Formula & Symmetry & Theory & Result \\
\hline
Cl2 Li1 Rb1 & P4/nmm, tetragonal & DFT-r2SCAN & lattice parameter along the a axis 4.767 Å; cell parameter along the c axis 9.159 Å; density 2.606 g cm⁻³; average distance from each atom to its closest neighbor 2.609 Å; minimum first-shell distance around Rb 3.276 Å; maximum first-shell bond length around rubidium 3.926 Å \\
Br2 K1 & C2/m, monoclinic & PBE0-1/3 & V/N 42 Å3/atom \\